We ran TM on Ba2InBiO6 (R-3) and found that its theoretical band gap is 0.53 eV.